Calculated properties

PET-OMAD-S+D3(BJ) (machine-learned potential) gives LiBa2AgAs2 [P-6m2] an elastic tensor component C44 of 34.04 GPa, a ν_H of 0.219, an aggregate compressional wave velocity V_P of 3.863 km s⁻¹, an isotropic aggregate V_S of 2.316 km s⁻¹ and a Debye temperature from elastic constants of 260.1 K.
DFT-LDA gives ScAlCO [P6_3mc] (+1.6% uniaxial strain along [1-100], other dimensions held) a calculated minimum direct energy gap of 2.109 eV.
GGA-PBEsol predicts that MgSc2SiO6 [R-3] has a B_0 of 151 GPa.
r²SCAN predicts that Ba2GaO3Cl [P4/nmm] has a ρ of 5.718 g/cm3, a nearest-neighbor distance averaged over all atoms of 2.334 Å, a lattice parameter a of 4.021 Å, a lattice parameter c of 15.37 Å and a ⟨d_NN⟩ (Ga site, 5-fold coordination) of 2.008 Å.
DFT-LDA gives Sc2TiSe4 [Cmmm] (remark: doubtful: it includes the strain energy of another functional's geometry) a formation energy per atom of -1.6 eV/atom.
HSE gives YInGe2O7 [C2] a cell volume per atom of 13 A^3/atom.
TPSSh predicts that Ga2AlAsS3 [Cm] has a calculated energy band gap of 1.7 eV.
SevenNet-l3i5 (machine-learned potential) gives Rb2NaInBr4 [P2/m] (remark: without LO-TO splitting) a highest optical phonon frequency at Γ of 105 cm⁻¹.